- RhAl (rhodium aluminide) in Pm-3m, isolated 1.04 nm thick (100) slab, 7 atomic layers, both faces Al-terminated: DFT (r2SCAN) (remark: the relaxation wasn't fully converged; magnetic here, unlike the bulk, perhaps spuriously) separation of atomic planes 1 and 2 from the top after relaxation 1.412 angstrom, separation of atomic planes 2 and 3 from the top after relaxation 1.550 angstrom, separation of atomic planes 3 and 4 from the top after relaxation 1.499 angstrom